We ran transition-state theory on rev-vdW-DF2//r2SCAN+rVV10 on MoO2Cl2 adsorbed on a full inhibitor layer of benzenethiol (bound by PhSH → C6H5S* + ½ H2; 2.8 per nm²), less one molecule per cell, on pristine (100) surface of TiN (in-plane cell area 1.78 nm², pressure of the gas 10 Pa) (remark: not checked against measurements; its electronic state is in doubt; with estimated vibrations) and found that its log10 of the equilibrium fractional coverage by the intact molecule, ignoring reactions (400 °C) is 0.0.

When a single Rh adatom on bare wurtzite ZnO(10-10) is calculated with r2SCAN+rVV10 (remark: this method missed its lab check on metal adatoms), the adsorption energy from the free atom (negative if bound) is -2.343 eV.

When a free-standing (011) film of 8 cation layers cut from polar orthorhombic (Pca21) ZrO2 (polar axis c, with 3 HCl taken up on each face per 38 Å² cell) is calculated with r2SCAN+rVV10 (remark: the same calculation in HSE06 missed its lab check; it may have no barrier to the lower form; some molecules are loosely bound and turn easily; sensitive to the arrangement of H; only metastable; the k-mesh can miss a band edge), the ionisation energy (from the bulk band edge, polarization's positive face) is 7.98 eV and the ionisation energy (from the bulk band edge, polarization's negative face) is 9.14 eV.

When CNH adsorbed on Si-terminated CoSi2(111) is calculated with optB88-vdW//rev-vdW-DF2 (remark: the same calculation in rev-vdW-DF2 missed its lab check), the formation energy (against CH4(g), NH3(g) and H2(g)) is 2.12 eV.

When the aqueous cleavage of the Si-Sb bond of SiH2(OH)-SbH2 (a cluster model of antimony-doped silicon) by OH⁻ (3 additional explicit water molecules, 1 M etchant, associative mechanism) is calculated with ωB97M-V/SMD//B3LYP-D4 (remark: this method missed its lab check), the electronic energy of the reactant complex relative to the separated reactants is -74.4 kJ/mol, the electronic energy of the first transition state relative to the separated reactants (Si-O forms) is -27.7 kJ/mol, the electronic energy of the first intermediate relative to the separated reactants (adduct) is -68.4 kJ/mol, the electronic energy of the second transition state relative to the separated reactants (Si-Sb breaks) is -67.3 kJ/mol, the electronic energy of the second intermediate relative to the separated reactants (with the bond broken and a new group on the center) is -124.5 kJ/mol and the electronic energy of the third transition state relative to the separated reactants (H transfer) is -78.2 kJ/mol.

When interstitial F (F_{i}) in ZnGaInO4 in P2/m (Ga and Zn ordered in rows, charge 0, spin 1/2, about Cs symmetry, nucleus: Zn with 4 O at 1.96 to 1.99 Å, 3.53 Å from the atom with the most spin, mean of 2 alike) is calculated with PBEsol on HSE06 geometries (remark: the sign means little, as η is near 1), the quadrupole coupling eQVzz/h of ⁶⁷Zn is 7.31 MHz.

When interstitial F (F_{i}) in cubic diamond (C) (defect charge +1, carrier-phonon scattering not included) is calculated with r2SCAN + T-matrix and Boltzmann transport (remark: this method missed its lab check on dopants that give free carriers; rough, as an atom is too loosely held to be harmonic), the threshold defect concentration (lowering the lattice thermal conductivity at 300 K by 10%) is 3.5e+18 cm⁻³ and the threshold defect concentration (lowering the lattice thermal conductivity at 300 K by 50%) is 4.9e+19 cm⁻³.

We ran r2SCAN on HSE06 geometries on a Ta-on-Si substitution (TaSi) in β-Si3N4 (charge 0, spin 1/2, about Cs symmetry, nucleus: Si with 4 N at 1.69 to 1.77 Å, 2.97 Å from the atom with the most spin) and found that its net spin on the atom (in its Voronoi cell) is 0.012 electrons.

We ran r2SCAN on a Zn atom (bonded to 4 O and 1 H; to 5 O without the defect; 1.86 Å from the defect) at an O vacancy holding one H (charge +1; as H on metal; the missing O was bonded to 1 In, 1 Ga and 1 Zn; nearest metals Ga at 1.7 Å, Zn at 1.9 Å, In at 2.9 Å, Zn at 3.5 Å and Ga at 3.5 Å) in amorphous In-Ga-Zn oxide (In:Ga:Zn = 1:2:1) (remark: such values missed their lab check; a learned potential made the glass; includes a lasting rearrangement of the glass) and found that its quadrupole coupling C_Q of ⁶⁷Zn is 13.1 MHz and its field-gradient asymmetry η is 0.57.

When perovskite-phase SrTiO3 with 1 nitrogen and 1 fluorine co-substituted for oxygen in every 4 formula units (lowest-energy config. found, stress = 0, SG P1, pseudocubic a ≤ b ≤ c, single domain, 0 K, const. strain) is calculated with PBEsol (remark: the same calculation in r2SCAN+rVV10 missed its lab check; a very soft mode makes the permittivity uncertain along one axis; functionals give different space groups; the cell is polar, so this may be a frozen ferroelectric's response; omits the quantum motion that keeps real SrTiO3 non-polar), the mean static permittivity is 102, the static permittivity along a is 121, the static permittivity along b is 131 and the static permittivity along c is 53.3.

We ran scalar-relativistic Hartree-Fock on a free pair of neutral copper and tantalum atoms (lowest electronic state found, relative to the separated-atom limit) (remark: not checked against measurements; lacks spin-orbit coupling, which matters here) and found that its interaction energy (1 Å apart) is 144.7 eV, its interaction energy (1.1 Å apart) is 89.31 eV, its interaction energy (1.2 Å apart) is 55.92 eV, its interaction energy (1.3 Å apart) is 35.68 eV, its interaction energy (1.4 Å apart) is 23.34 eV and its interaction energy (1.5 Å apart) is 15.69 eV.

We ran HSE06 on a pair made of a P-on-Si substitution and the O vacancy (PSi–VO) in α-quartz SiO2 in P3221 (charge 0, spin 1/2, about C1 symmetry, nucleus: O with 1 Si at 1.62 Å and 1 P at 1.64 Å, 4.11 Å from the atom with the most spin) and found that its principal ¹⁷O hyperfine value (smallest in size) is -74.5 MHz, its principal ¹⁷O hyperfine value (middle in size) is -76.1 MHz, its principal ¹⁷O hyperfine value (largest in size) is -122 MHz and its core-polarization part of the isotropic ¹⁷O hyperfine coupling is 11.0 MHz.

When the reaction S(g) → S(surface) on S-covered Al(110) at a coverage of 2.2 S atoms/nm², starting from the clean surface (0.90 nm^2 surface supercell) is calculated with rev-vdW-DF2//r2SCAN+rVV10 (remark: r2SCAN+rVV10 missed its lab check), the mean reaction energy (from zero up to this coverage) is -4.90 eV.

When interstitial H next to interstitial H in HfZrO4 in Pc (an ordered alloy, in its lowest form at each charge) is calculated with HSE06 (remark: not checked against measurements), the lowest principal value of the elastic dipole (positive if it expands the crystal) (charge 0) is 5.8 eV, the middle principal value of the elastic dipole (positive if it expands the crystal) (charge 0) is 6.4 eV and the highest principal value of the elastic dipole (positive if it expands the crystal) (charge 0) is 8.8 eV.

When the gas-phase ion-pair formation e⁻ + AlH(OH2) → Al(OH2)⁺ + H⁻ + e⁻ is calculated with PBE0-D3(BJ)//ωB97X-D3(BJ) (remark: not checked against measurements; a structure keeps a stray imaginary mode), the thermochemical threshold energy at 0 K is 7.52 eV.

We ran r2SCAN on an O atom (bonded to 2 In and 1 Ga; 3.33 Å from the defect) at interstitial H (charge -1; as H on metal; nearest metals Zn at 1.6 Å, Zn at 1.9 Å, Zn at 2.8 Å, Zn at 3.0 Å and In at 3.1 Å) in amorphous 2:1:3 indium-gallium-zinc oxide (remark: such values missed their lab check; a learned potential made the glass; the structure isn't a minimum in HSE06; usually not the lowest form at this charge) and found that its quadrupole coupling C_Q of ¹⁷O is 4.91 MHz and its field-gradient asymmetry η is 0.41.